CuMnTe2 in P-4m2, Cd substituting for Mn, 10% Cd by DFT-r2SCAN => lattice constant a 4.280 Å, lattice constant c 6.093 Å, mean distance from the doped site to its 4 nearest neighbours 2.817 Å, change in volume per atom 0.608 %
Y5CuGa4 in P4/mmm, (101) surface, 13.7 Å film by DFT (LDA) => density of states within about 0.2 eV of the Fermi level 0.749 states/eV per atom
PdAu(100) surface in Pmma, 7.0-Å-thick slab by r²SCAN+SOC => calculated band gap 0.00 eV
Ti3Cu4Si2 in P-62m, neutral Ti-on-Cu antisite (9-fold site), 27-atom cell, from the pure elements by vdW-DF2 (remark: doubtful: it includes the strain energy of another functional's geometry) => defect formation energy 1.78 eV
Nb5MoSn2 in P-4m2 by PBEsol+DMFT => calculated band gap 0.00 eV
In2SSe2 in C2/m by HISS => calculated band gap 2.39 eV
Tl5BiSe4 in C2/m, (100) surface, 8.4 Å film by DFT-r2SCAN => ionization potential 4.40 eV
TaPt2 in I4/mmm, Al at the Pt position, site fraction 1/18 by DFT-r2SCAN => substitution energy 0.13 eV